[LAK] LiCSe2 (space group No. 14) (remark: doubtful: it includes the strain energy of another functional's geometry): formation enthalpy = -0.16 eV atom⁻¹
[DFT (LDA)] ScInSi2O7 (space group No. 5) (remark: doubtful: it includes the strain energy of another functional's geometry): formation enthalpy = -3.07 eV atom⁻¹
[DFT (LDA)] CdI2-type tin diselenide: calculated band gap = 0.18 eV [measured: band gap 0.97 eV (CdI2 type, single crystal, 300 K, indirect, forbidden transitions, optical absorption edge)]
[DFT (PBEsol)] AlTaO4 (space group I-4m2) (remark: doubtful): m_e* = 0.55 mₑ